Calculated properties

Formula	Symmetry	Case	Functional	Remark	Result
amorphous SiO₂ with 4.1 OH/nm²	-	reaction [C2H3O2]* + Mo(NtBu)2(NMe2)2 → NMe2* + [C2H3O2]Mo(NtBu)2(NMe2) (Mo(NtBu)2(NMe2)2 = bis(tert-butylimido)bis(dimethylamido)molybdenum) at a full inhibitor layer of acetic acid (bound by AcOH + OH* → C2H3O2* + H2O; 3.4 per nm²), less one molecule per cell,, 1.45 nm² surface unit cell	r2SCAN+rVV10	not checked against measurements; an unconfirmed saddle; one patch of a glass that a learned potential made; the slab has a lower form	transition-state energy (relative to the separated reactants) -0.02 eV; activation barrier (from the adsorbed state) 0.93 eV
amorphous HfO₂ with 6.7 OH/nm²	-	HfCl4 adsorbed on a full inhibitor layer of 3-hexyne (bound by hexyne + H* → C6H11*; 2.5 per nm²), less one molecule per cell,, 1.19 nm² surface unit cell	transition-state theory on HSE06-D3(BJ)//r2SCAN+rVV10	not checked against measurements; one patch of a glass that a learned potential made; with estimated vibrations	Arrhenius activation energy of molecular desorption (250 °C) 2.01 eV; log10 of the rate constant of molecular desorption in s⁻¹ (150 °C) -6.3; log10 of the rate constant of molecular desorption in s⁻¹ (250 °C) -1.7; log10 of the rate constant of molecular desorption in s⁻¹ (350 °C) 1.4
thermal ALD of RuAl on Al-terminated RuAl(100) from RuCp2, then Al(CH3)3	-	doses: 10 Pa for 2 s then 100 Pa for 10 s, with 5 s purges	a mean-field microkinetic model on r2SCAN+rVV10//rev-vdW-DF2 (worse than guessing on published processes)	this model missed its lab check; the model has no sink for the precursor's carbon, so any that stays limits growth; no growth of RuAl, with solid C favoured; that may be false, as this functional puts deposition too far uphill	net Al growth per cycle (100 °C) 0.00 atoms/nm²; net Ru growth per cycle (100 °C) 0.00 atoms/nm²
cross-layer P_SV_S complex in suspended monolayer 2H-WS₂	-	-	dielectric-dependent range-separated hybrid r2SCAN	such values missed their lab check	transition level above valence band (+1/0) 0.27 eV; transition level below conduction band (+1/0) 2.66 eV; transition level relative to the vacuum level (+1/0) -6.16 eV; transition level above valence band (0/-1) 1.29 eV; transition level below conduction band (0/-1) 1.64 eV; transition level relative to the vacuum level (0/-1) -5.14 eV
amorphous InGaZnO_x (In/Ga/Zn molar ratio 10/1/1)	-	In atom (bonded to 6 O; 3.97 Å from the defect) at interstitial H (charge -1; as a hydroxyl; nearest metals In at 2.4 Å, In at 2.5 Å, In at 2.6 Å, In at 2.9 Å and In at 3.1 Å)	r2SCAN	such values missed their lab check, which had only other elements; a learned potential made the glass; it may ionize in a larger cell; metals trap two of the electrons, and in HSE06 such forms are almost never as stable as charge +1	quadrupole coupling C_Q of ¹¹⁵In -177 MHz; field-gradient asymmetry η 0.87
electron-induced heterolytic cleavage of gas-phase Bi(OH) into the Bi cation and the OH anion	-	-	r2SCAN-D4//ωB97X-D3(BJ)	not checked against measurements; an atom's spin-orbit lowering may be too small	thermochemical threshold energy at 0 K 8.60 eV
bare anatase TiO2(101)	-	Hf atom (in Cl3Hf; bonded to 3 Cl, and to 3 O of the surface) of the adsorbed product of the step HfCl4 → HfCl3* + Cl*, coverage 0.86 per nm²	HSE06 ΔSCF on r2SCAN+rVV10 geometries	not checked against measurements; the product may have lower forms; less sure for a transition metal in a compound	core-level Hf 4f7/2 binding-energy shift (relative to Hf bonded to 4 Cl in gaseous HfCl4) -1.74 eV
Mo(110) (clean surface)	-	reaction MoCp2H2 → C10H11Mo* + H* (by C-H scission; MoCp2H2 = bis(cyclopentadienyl)dihydridomolybdenum) at a full inhibitor layer of acetylacetone (enol) (bound by Hacac → C5H7O2* + ½ H2; 3.3 per nm²), 1.54 nm² surface unit cell	r2SCAN+rVV10	not checked against measurements; a higher saddle may lie on the way	transition-state energy (relative to the separated reactants) 3.23 eV; activation barrier (from the adsorbed state) 3.84 eV; shift of the transition-state energy by the inhibitor (inhibited less uninhibited surface, each at its best site) 6.33 eV
amorphous Si₃N₄ with 4.3 NH₂ and 4.3 NH per 100 Å² of surface	-	tricarbonyl(cycloheptatriene)molybdenum adsorbed on a full inhibitor layer of acetylacetone (enol) (bound by Hacac + NH2* → C5H7O2* + NH3; 3.4 per nm²), less one molecule per cell,, 1.16 nm² surface unit cell	ωB97M-V//r2SCAN+rVV10	not checked against measurements; one patch of a glass that a learned potential made; the slab has a lower form	molecular adsorption energy (negative if bound) -0.86 eV
TaN	P6̄m2	WC-type, [21̄1̄0] tension under a constant hydrostatic pressure of 4 GPa, other stress components relaxed, stress and strain relative to the hydrostatic state	PBEsol	-	true tensile stress (at 1% tensile strain) 5.80 GPa; true tensile stress (at 2.5% tensile strain) 14.1 GPa; true tensile stress (at 5% tensile strain) 26.6 GPa; true tensile stress (at 7.5% tensile strain) 37.0 GPa; true tensile stress (at 10% tensile strain) 45.7 GPa; true tensile stress (at 12.5% tensile strain) 52.7 GPa
C54-TiSi₂(111), Si-terminated: cyclo[CH(SiI₃)CHCHCHCH]* → cyclo[CH(SiI₂)CHCHCHCH]* + I*	-	-	RPBE//rev-vdW-DF2	not checked against measurements	reaction energy (each species adsorbed separately) -0.75 eV
N-terminated rock-salt TaN(111) / Al-terminated θ-CuAl2(110) junction	-	stack order bottom → top, 7:3 coincidence-lattice match, strained by at most 1.6%, twist angle 17° between consecutive crystals' close-packed rows	r2SCAN	an idealized interface	interlayer spacing (between the lower TaN and the upper CuAl2) 1.69 Å; shortest N-Al distance (between the lower TaN and the upper CuAl2) 1.88 Å; shortest N-Cu distance (between the lower TaN and the upper CuAl2) 2.09 Å; shortest Ta-Al distance (between the lower TaN and the upper CuAl2) 2.91 Å; shortest Ta-Cu distance (between the lower TaN and the upper CuAl2) 3.35 Å
CO(ads) → C(ads) + O(ads) on IrAl(110) with Al/Ir termination	-	-	rev-vdW-DF2	-	C-O distance in the transition state (breaking bond) 1.79 Å; magnitude of the transition state's imaginary frequency (rigid slab) 472 cm-1; net Bader charge on the adsorbate in the transition state -1.47 e; zero-point correction to the forward barrier -0.09 eV
the gas-phase reaction Mo(N(CH3)2)4 → MoH(N(CH3)2)3 + CH3NCH2	-	-	PBE0-D3(BJ)	-	magnitude of the transition state's imaginary frequency 635 cm-1; C-H distance in the transition state (breaking bond) 1.666 Å; Mo-N distance in the transition state (breaking bond) 1.951 Å; Mo-H distance in the transition state (forming bond) 1.722 Å
Se on In's site in free-standing monolayer InSe	-	-	HSE06	-	highest stable charge 1 e; lowest stable charge -1 e
M-phase (P21/c) Hf₀.₅Zr₀.₅O₂ (1̄01) film with 8 layers of metal ions and vacuum on both sides	-	Hf/Zr in alternate layers, double-sided adsorption, 1 H₂O per side, cell area 35 Å²	r2SCAN+rVV10	not checked against measurements	mean bond length of O bound to 3 cations (at the surface) 2.10 Å; mean Bader charge of O bound to 3 cations (at the surface) -1.31 e; mean bond length of OH bound to 1 cation (at the surface) 1.98 Å; mean Bader charge of OH bound to 1 cation (at the surface) -0.65 e; mean bond length of OH bound to 2 cations (at the surface) 2.18 Å; mean Bader charge of OH bound to 2 cations (at the surface) -0.68 e
Ba₄Bi₃	I4̄3d	after r2SCAN structural relaxation	r2SCAN + spin-orbit coupling	without dispersion, so weakly bound layers or chains may lie too far apart	product ρλ of resistivity and mean free path (constant mean free path) 79.1 ×10⁻¹⁶ Ω m²
amorphous In-Zn oxide (In:Zn = 1:1)	-	In atom (bonded to 5 O at 2.01 to 2.38 Å), defect-free, quenched sample 2	r2SCAN with semicore states	such values missed their lab check, which had only other elements; a learned potential made the glass	quadrupole coupling C_Q of ¹¹⁵In -399 MHz
O in place of one Ni atom in the top plane of the Ni-terminated δ-Ni2Si(100) surface	-	axes b < a < c, O relaxes off the site	rev-vdW-DF2	-	height of O above the clean surface's top atoms 0.47 Å; displacement of O from the lattice site 2.08 Å; distance from O to the nearest Si 1.68 Å; distance from O to the nearest Ni 1.92 Å; Bader charge of O -1.25 e; largest displacement of a host atom 0.31 Å
amorphous InGaZnO_x (In/Ga/Zn molar ratio 1/1/4)	-	Ga atom (bonded to 4 O; 3.53 Å from the defect) at interstitial H (charge +1; as a hydroxyl; nearest metals Ga at 2.4 Å, Zn at 2.6 Å, In at 2.6 Å, Ga at 3.1 Å and Ga at 3.5 Å)	r2SCAN	not checked against measurements; a learned potential made the glass; without the cell's charged background, about 0.2 eV higher per unit of positive charge; with the core hole its sign may differ	initial-state Ga 1s binding-energy shift (relative to its element's mean in the defect-free film) -0.08 eV; initial-state Ga 1s binding-energy shift (relative to the same atom without the defect) 0.15 eV
Zr	P6₃/mmc	B interstitial at the (0001) I2 stacking fault	r2SCAN	not checked against measurements	segregation energy (on the lowest site in the fault, negative if bound) -0.282 eV
A15 Nb₃Bi	-	after r2SCAN structural relaxation	r2SCAN + spin-orbit coupling	-	ballistic conductance per area (across the (001) plane) 0.186 ×10¹⁵ S/m²; ballistic conductance per area (across the (110) plane) 0.196 ×10¹⁵ S/m²; ballistic conductance per area (across the (111) plane) 0.201 ×10¹⁵ S/m²
Cl/Si(100)-(2×1) (1 Cl per dimer atom) vs a-SiO₂ (OH density 4.1 nm⁻²)	-	initial uptake of (tert-butyl)phosphine with no inhibitor, precursor pressure of 10 Pa	transition-state theory on optB88-vdW//r2SCAN+rVV10 (no better than guessing on published processes)	r2SCAN+rVV10 missed its lab check on sticking probabilities; first steps on ideal surfaces, not a film's selectivity; one patch of a glass that a learned potential made; the slab has a lower form; this approach missed its lab check on selectivity; uptake on Cl-terminated Si is rough; uptake on SiO2 may be too low	log10 of the uptake rate on Cl-terminated Si over that on SiO2 (600 °C) 5.5
BPSG oxide with atomic ratios B/Si = 3/14 and P/Si = 2/14 (simulation cell Si₂₈B₆P₄O₇₅)	-	reaction P=O + H2O → P(OH)-OH of one molecule with one P=O bond, at one 1.45 Å bond picked as typical, with the attacked P bonded to O at 1.45, O at 1.57, O at 1.57 and O at 1.58 Å, and the double bond's O to P at 1.45 Å, the 2nd of 2 such	r2SCAN+rVV10	this method missed its lab check on reaction energies; the glass is a bond-switching model	reaction energy (from the free gas and the empty glass, negative if favourable) -0.02 eV
surface-bound SiH₃N(CH₃)₂ on silicon-terminated Mo₅Si₃(110)	-	-	detailed balance with unit sticking on r2SCAN+rVV10//rev-vdW-DF2	the same calculation in rev-vdW-DF2 missed its lab check on binding energies; some starts fell apart, so it may be short-lived	log10 of the desorption rate constant in s⁻¹ (200 °C) 0.4; log10 of the desorption rate constant in s⁻¹ (300 °C) 3.3; log10 of the desorption rate constant in s⁻¹ (400 °C) 5.4
the gas-phase reaction MnCp(C2Me2)(CO)2 → MnCp(CO)2 + butyne	-	C2Me2: 2-butyne, butyne: 2-butyne	ωB97M-V//PBE0-D3(BJ)	this method missed its lab check; unsure, as CCSD(T) disagrees; a ground state's spin is unsure	bond dissociation enthalpy at 298 K 108.1 kJ/mol; Gibbs energy of reaction at 298 K and 1 bar 48 kJ/mol; Gibbs energy of reaction at 500 K and 1 bar 7 kJ/mol; Gibbs energy of reaction at 700 K and 1 bar -32 kJ/mol
interstitial-type H defect near the boundary of non-crystalline Hf₀.₅Zr₀.₅O₂ on non-crystalline SiO₂	-	z = 1.3 Å into a-SiO₂ (z = 0 at interface 1), nearest bonded atoms 1 O at q = +1 and 1 Si at q = -1	HISS	one site in one model; shallow levels aren't counted; its depth differs with its charge	stable charge with the Fermi level at the VBM of amorphous Hf0.5Zr0.5O2 1 e; stable charge with the Fermi level at the CBM of amorphous Hf0.5Zr0.5O2 -1 e
sapphire (Al₂O₃)	-	substitutional Ir on the Al site (Ir_Al), electrically neutral	r2SCAN	-	distance from Ir to O (the 6 nearest O) 2.04 Å; stretching force constant between Ir and O (the 6 nearest O) 14.6 eV/Å²
InGaZnO₄ in a low-density amorphous state at 5.24 g/cm³	-	Zn atom (bonded to 4 O; 2.58 Å from the defect) at interstitial H (charge +1; as a hydroxyl; nearest metals Ga at 2.3 Å, Zn at 2.6 Å, In at 2.6 Å, Zn at 3.1 Å and Zn at 3.4 Å)	r2SCAN	not checked against measurements; a learned potential made the glass; without the cell's charged background, about 0.2 eV higher per unit of positive charge; with the core hole its sign may differ	initial-state Zn 1s binding-energy shift (relative to its element's mean in the defect-free film) 0.30 eV; initial-state Zn 1s binding-energy shift (relative to the same atom without the defect) 0.51 eV
Al interstitial in a-Pd₈₀Si₂₀	-	relaxed from the largest voids, site-averaged	r2SCAN	this method missed its lab check; a learned potential made the glass; other atoms move most in some hops; single hops understate the barrier to diffusion	barrier of the easiest single hop 0.60 eV
Si(100)-(2×1) slab fully Cl-capped at the dimers, one Cl per dimer atom	-	etch step (*Si)2(*SiCl)GeCl + Cl2(g) → (*Si)2GeCl2 + *SiCl2 (Cl2 breaking the Ge-Si dimer bond; Ge in place of the reacting Si atom), surface unit cell of 1.18 nm²	RPBE//r2SCAN+rVV10	r2SCAN+rVV10 missed its lab check on barriers; a lower path may exist; its electronic state is in doubt	activation barrier (from the adsorbed state) 1.90 eV; transition-state energy (relative to the separated reactants) 2.03 eV; reverse barrier 1.77 eV; overall barrier (largest rise from any state to a later one) 2.03 eV
wz-ZnO with a cation-site Be concentration of 8.33%	-	(0001) film, in-plane biaxial strain +2%, a single quasi-random Zn₄₄Be₄O₄₈ configuration	r2SCAN	not checked against measurements	longitudinal sound speed along c at open circuit 6.31 km/s